Computed values

At the HSE06 level, Te vacancy in Mg3Te2Se in Cc (site 4a at 0.39 0.25 0.64) shows a transition level above valence band (+2/0) of 1.74 eV, a transition level below conduction band (+2/0) of 1.47 eV, a transition level above valence band (0/-1) of 2.97 eV and a transition level below conduction band (0/-1) of 0.23 eV.